{"formula": "Ge3Si", "sg": "P3m1, #156", "case": "phosphorus substitutional on silicon (site 2 of 2), 12.5% P-doped", "xc": "DFT (LDA)", "remark": "doubtful", "cell spin magnetic moment [μB]": 0.089, "largest on-site spin moment [μB]": 0.016}